{"compound": "SrNbF6", "space_group": "R-3m", "method": "r2SCAN", "mean phonon frequency (Sr) [cm-1]": 145, "mean phonon frequency (Nb) [cm-1]": 257, "mean phonon frequency (F) [cm-1]": 232}
{"compound": "Li2CaSiO4", "space_group": "I-42m", "system": "holes", "method": "r²SCAN + SOC", "Seebeck coefficient at 900 K (doping 1e+18 per cm³) [μV/K]": 848, "Seebeck coefficient at 900 K (doping 1e+19 per cm³) [μV/K]": 649, "Seebeck coefficient at 900 K (doping 1e+20 per cm³) [μV/K]": 452, "Seebeck coefficient at 900 K (doping 1e+21 per cm³) [μV/K]": 263}
{"compound": "Ho2O11Te4", "space_group": "C2/c, no. 15", "method": "r2SCAN", "mean phonon frequency (Ho) [cm-1]": 132, "mean phonon frequency (Te) [cm-1]": 186, "mean phonon frequency (O) [cm-1]": 417}
{"compound": "Cu2SiSeS2", "space_group": "Imm2", "method": "r2SCAN", "largest longitudinal e [C/m²]": 0.09, "largest longitudinal d [pC/N]": 1.0, "largest shear d [pC/N]": 2.3, "size of hydrostatic d [pC/N]": 0.0, "largest longitudinal g [mV m/N]": 9.9, "largest thickness coupling k2 [%]": 0.1}